Calculated properties

We ran DFT-r2SCAN on Rh₁₂Sc₄P [Im-3m] and found that its L* is 78, its a* is 4, its b* (CIELAB color) is 1 and its chroma (C*ab) is 4.
We ran DFT-r2SCAN on IrPtO₄ [P2/m] and found that its elastic constant C44 is 105 GPa, its elastic constant C55 is 224 GPa, its elastic constant C66 is 79.5 GPa, its elastic constant C15 is -2.4 GPa, its elastic constant C25 is -0.6 GPa and its elastic constant C35 is -6.1 GPa.